First-principles data

## bare Ru(0001) vs. a-Al2O3 (7.2 OH/nm²), initial uptake of (ethylcyclopentadienyl)(pyrrolyl)ruthenium with no inhibitor, under 10 Pa of precursor
transition-state theory on optB88-vdW//r2SCAN+rVV10 (no better than guessing on published processes) results
remark: r2SCAN+rVV10 missed its lab check on sticking probabilities; first steps on ideal surfaces, not a film's selectivity; one patch of a glass that a learned potential made; the slab has a lower form; this approach missed its lab check on selectivity; uptake on Al2O3 is rough; uptake on Ru(0001) may be too high
log10 of the uptake selectivity for Ru(0001) over Al2O3 (ratio of rates) at 150 °C: 0.0
log10 of the uptake selectivity for Ru(0001) over Al2O3 (ratio of rates) at 250 °C: 0.0